First-principles data

Within PBEsol, rhombohedral SrAg2Ga (space group R-3m) is found to have a density of states within about 0.2 eV of the Fermi level of 0.504 states/eV per atom, a mean Fermi velocity of 6.691 10⁵ m/s, a shear modulus (Hill average) of 22.71 GPa, a Young's modulus (Hill average) of 58.82 GPa, a Poisson's ratio (Hill average) of 0.295 and a longitudinal speed of sound in a polycrystal of 3.456 km/s.
Within SCAN, trigonal SnSi3CGe3 (space group P3m1) is found to have a density of states within about 0.2 eV of the Fermi level of 0.037 states/eV per atom.
tetragonal CaAg2Ga4 (space group I4/mmm) was studied in WC, where its density of states within about 0.2 eV of the Fermi level equals 0.438 states/eV per atom.
HgCu4 (space group I4/m) (-2% uniaxial strain along [110]) was studied in SG4, where its density of states within about 0.2 eV of the Fermi level equals 0.286 states/eV per atom, its energy relative to the unstrained cell equals 1.078 meV/atom and its uniaxial stress, positive in tension equals -1.109 GPa.
Within vdW-DF3-opt1, orthorhombic V5Ni (space group Cmmm) (cell parameters taken from V5Pt) is found to have a density of states within about 0.2 eV of the Fermi level of 1.218 states/eV per atom.
Within r2SCAN+SOC, orthorhombic ordered Mo0.25W0.75 (space group Immm) is found to have a density of states within about 0.2 eV of the Fermi level of 0.422 states/eV per atom and a mean Fermi velocity of 7.242 10⁵ m/s.
As measured, Fe3Si (Fm-3m) has an ordered moment of 2.15 μB (Cu2MnAl type, for Fe, Fe II site). D03 triiron silicide was studied in PBEsol, where its density of states within about 0.2 eV of the Fermi level equals 0.893 states/eV per atom, its mean Fermi velocity equals 2.091 10⁵ m/s, its spin polarisation near the Fermi level equals 11.88 % and its largest spin moment on one atom equals 2.488 μB.
cubic TaRuPt4 (space group F-43m) was studied in LDA+SOC, where its density of states within about 0.2 eV of the Fermi level equals 1.012 states/eV per atom, its largest spin moment on one atom equals 0.145 μB and its largest orbital moment on one atom, in size equals 0.008 μB.